First-principles data

Within PBEsol, ScNi₆C₂Te₂ (Pm) (biaxially strained by +2.4% in the (100) plane) is found to have a N(E) within ~0.4 eV of EF of 0.571 states/eV per atom, a strain-induced change in total energy of 6.042 meV/atom and a direction-averaged in-plane stress σip (positive for tension) of 2.708 GPa.
Within PBEsol, intermetallic FeAl (Pm3̄m) (remark: without LO-TO splitting) is found to have a highest optical phonon frequency at Γ of 360 cm⁻¹.